First-principles data

SiP (space group R3m); rev-vdW-DF2; E_f -0.1 eV per atom; vs expt.: SiP (Cmc21): formation enthalpy -15 kcal/mol
H2Sb2ZrO6 (space group P-3m1); r²SCAN (remark: doubtful: it includes the strain energy of another functional's geometry); E_f -1.5 eV per atom
Ti3RhMnCo (space group I4/mmm); HSE (remark: doubtful); E_f -0.4 eV per atom
SnHgAu2Te4 (space group I-42m); r2SCAN+SOC; E_f -0.1 eV per atom
InZnSc (space group F-43m); WC; E_f -0.4 eV per atom
ordered Sn0.5Si0.375Ge0.125 (space group Cm); HSE; E_f 0.1 eV per atom
Mo2W (space group P4/mmm); HSE (remark: doubtful: it includes the strain energy of another functional's geometry); E_f 0.0 eV per atom
Au5Y (space group F-43m); MS1; E_f -0.5 eV per atom
RbBrF6 (space group R-3m); PET-MAD-S 1.6 (machine-learned potential); E_f -1.6 eV per atom
CuNiMg (space group Imma); PET-OMat-S (machine-learned potential); E_f -0.2 eV per atom
In3AuNi2 (space group Cmmm); MACE-MPA-0 (machine-learned potential); E_f -0.2 eV per atom
PbMgAsP (space group I212121); r²SCAN; E_f -0.2 eV per atom
VHfCa2N4 (space group P2/m); HSE (remark: doubtful: a missing or small moment may come from starting with too little spin, or none); E_f -1.2 eV per atom
GaHfSi (space group Imma); SG4; E_f -0.3 eV per atom
SrAs2 (space group P21/m); PET-OMat-S (machine-learned potential); E_f -0.8 eV per atom
SnPb2CaTe4 (space group P4/mmm); r²SCAN; E_f -0.8 eV per atom
Mo2TaSi2C5 (space group P3m1); vdW-DF-cx; E_f 0.2 eV per atom
Y2HfGa5 (space group I4mm); HSE (remark: doubtful: it includes the strain energy of another functional's geometry); E_f -0.6 eV per atom
AlMgY (space group P-62m); SevenNet-0 (machine-learned potential); E_f -0.2 eV per atom
SnAgCuY2 (space group Amm2); PET-OMAD-S (machine-learned potential); E_f -0.5 eV per atom
Ru4NiAu (space group P4/mmm); LDA; E_f 0.2 eV per atom
PdBaPO6 (space group P312); rMS-RPBEl; E_f -1.5 eV per atom
LuRbO2 (space group P63/mmc); GGA-PBEsol; E_f -2.8 eV per atom
V4InC2As (space group P-6m2); HSE; E_f -0.6 eV per atom
Sr4PbTe3Se2 (space group Cm); r²SCAN; E_f -1.8 eV per atom
SnIn2Ag (space group P4mm); WC (remark: doubtful: it includes the strain energy of another functional's geometry); E_f 0.0 eV per atom
SnZnCdSe4 (space group I-4); GGA-PBEsol; E_f -0.5 eV per atom
La3YIn2Se3S3 (space group Cm); GGA-PBEsol; E_f -1.5 eV per atom
La4S2TeSeH4 (space group C2/m); r2SCAN+D3(BJ) (remark: doubtful: it includes the strain energy of another functional's geometry); E_f -1.8 eV per atom
Cu3Si (space group Pmmm); GGA-PBEsol; E_f 0.0 eV per atom; vs expt.: Cu3Si (phase not stated): formation enthalpy -13.6 kJ/mol
Au2Cr (space group Fmmm); LDA; E_f 0.2 eV per atom
PdCa2 (space group I4/mmm); SevenNet-0 (machine-learned potential); E_f -0.5 eV per atom